{"formula": "clean Si(001)-2×1 with one As atom at the nearest top-layer site of the same type, not bonded to the site", "case": "reaction AsH3(g) → AsH2* + H* (dissociative adsorption) at the two atoms of one dimer (bare Si and bare Si), A = 2.36 nm² per surface cell", "xc": "r2SCAN+rVV10", "d_As-Si (new bond, final state) [Å]": 2.38, "d_H-Si (new bond, final state) [Å]": 1.49}
{"formula": "clean Si(001) 2×1", "case": "reaction AsH3(g) → AsH2* + H* (dissociative adsorption) at facing atoms of two dimer rows (bare Si and bare Si), A = 2.36 nm² per surface cell", "xc": "r2SCAN+rVV10", "remark": "a state with two lone dangling bonds may have a lower, spin-polarized form", "d_As-Si (new bond, final state) [Å]": 2.38, "d_H-Si (new bond, final state) [Å]": 1.49}
{"formula": "adsorbate-free Si0.75Ge0.25(001)-(2×1)", "case": "reaction AsH3(g) → AsH2* + H* (dissociative adsorption) at the two atoms of one dimer (bare Si and bare Si), A = 2.41 nm² per surface cell", "xc": "r2SCAN+rVV10", "remark": "one random arrangement of the alloy", "d_As-Si (new bond, final state) [Å]": 2.38, "d_H-Si (new bond, final state) [Å]": 1.49}
{"formula": "clean Si(001) 2×1", "case": "reaction AsH3(g) → AsH2* + H* (dissociative adsorption; AsH2 goes to the Si atom and H to the C atom) at the two atoms of one dimer (bare Si and bare C), A = 2.36 nm² per surface cell", "xc": "r2SCAN+rVV10", "d_As-Si (new bond, final state) [Å]": 2.38, "d_H-C (new bond, final state) [Å]": 1.10}